First-principles data

cyclo[C(C)CHCHC(CC)CHCH]_ads → cyclo[C(C)CCHC(CC)CHCH]_ads + H_ads at the ruthenium (0001) surface | rev-vdW-DF2 | carbon-hydrogen distance in the activated complex (bond being broken): 1.66 angstrom | modulus of the imaginary harmonic frequency of the transition structure on a rigid slab: 861 cm^-1 | net QTAIM charge on the adsorbate in the transition state: -1.57 e | ZPE difference between transition state and initial state: -0.20 eV